Mo2Zn9Al3 (No. 164), point defect Zn_Mo^×, supercell size: 42 atoms, reference: pure elements
functional: DFT-LDA
remark: doubtful: it includes the strain energy of another functional's geometry
formation energy: 2.42 eV

Ti2Pd2Au2InAl (P-4m2), neutral Au-on-In antisite, 32-atom cell, from the pure elements
functional: HSE06 hybrid DFT
remark: doubtful: it includes the strain energy of another functional's geometry
formation energy: 0.47 eV

In2Al2PSb3 (No. 6), point defect Ge_Sb (site 1 of 3), 1/12 substitution
functional: r2SCAN meta-GGA
remark: doubtful
energy of substitution: 0.52 eV

Hf2ZrTiN4 (No. 156), point defect C_N (next to 6 Hf), 1/16 substitution
functional: TM
remark: doubtful: it includes the strain energy of another functional's geometry
energy of substitution: 1.93 eV

PtPd8As2 (No. 2), point defect V_As^×, supercell of 33 atoms
functional: DFT (PBEsol)
density of states within about 0.4 eV of the Fermi energy: 0.797 states/eV per atom

GaAl5P6 (P31m), neutral Al vacancy (site 1 of 2), 36-atom cell, from the pure elements
functional: DFT-LDA
remark: doubtful: it includes the strain energy of another functional's geometry
formation energy: 5.19 eV

skippenite (Bi2Se2Te) (No. 166), point defect Ru_Bi, 1/14 substitution
functional: DD-RSH-CAM
total magnetization of the cell: 1 μB

Sc4ZrN5 (Immm), (010) surface, 6.7 Å film
functional: HSE12s
density of states within about 0.2 eV of the Fermi energy: 0.151 states/eV per atom

ordered AuBr0.5I0.5 (No. 101)
functional: PET-OMat-S+D3(BJ) (machine-learned potential)
lowest zone-center optical phonon frequency (negative if imaginary): 20.84 cm⁻¹

Ti2Al3(100) surface (No. 139), film 7.0 angstroms in thickness
functional: HSE06 hybrid DFT
remark: doubtful: it includes the strain energy of another functional's geometry
surface energy γ: 1.64 J/m^2

SnGeO4 (Pmmm), (100) surface, 7.6 Å film
functional: rigid-ion Morse (force field)
surface energy γ: 2.39 J/m^2

SnTaVS6 (No. 8), atomically thin sheet, 2-layer-thick film
functional: rev-vdW-DF2
work function: 5.94 eV